Simulation summary

Formula; Theory; Remark; Result
Fm-3m Pt(100) on Pm-3m BaZrO3(100), fit 2; r²SCAN+rVV10 with HSE06 band edges; this method failed a lab check: a barrier's change between two metals on one substrate; "n-type Schottky barrier 2.17 eV; p-type Schottky barrier 2.51 eV"
C49-TiSi2 on SiGe (001); DFT-r2SCAN; -; specific interface energy γi 1.55 J m⁻²
In0.25Ga0.75As0.4375P0.5625/AlAs0.375P0.625, pseudomorphic on GaAs(001); HSE06+SOC; -; "ΔEc (AlAs0.375P0.625 relative to In0.25Ga0.75As0.4375P0.5625) -0.237 eV; ΔEv (In0.25Ga0.75As0.4375P0.5625 relative to AlAs0.375P0.625) 0.534 eV; calculated bandgap of In0.25Ga0.75As0.4375P0.5625 1.60 eV; calculated bandgap of AlAs0.375P0.625 1.90 eV"
TiAl(101) on AlF3(01−12) (rhombohedral trifluoride structure); r²SCAN+rVV10 with HSE06 band edges; -; n-type Schottky barrier 2.36 eV